With HSE06 hybrid DFT, we obtain for an Ag_In center in bixbyite In₂O₃ (charge +1, spin 1/2, on the In site with 6 O at a mean 2.18 Å, about Ci symmetry, nucleus: In with 6 O at 2.11 to 2.22 Å, 3.84 Å from the atom with the most spin, mean of 2 alike) an e²Qq/h of ¹¹⁵In of -135 MHz, an EFG asymmetry parameter η of 0.23 and a spin density integrated over the atom's Voronoi cell of 0.000 electrons.